{"compound": "Al2Cd5Te8", "space_group": "I-4m2", "method": "r²SCAN", "TDDFT absorption depth at 30.4 nm [nm]": 38.6, "TDDFT absorption depth at 58.4 nm [nm]": 35.7, "TD-DFT reflectivity R at λ = 30.4 nm [%]": 0.10, "TD-DFT reflectivity R at λ = 58.4 nm [%]": 1.54}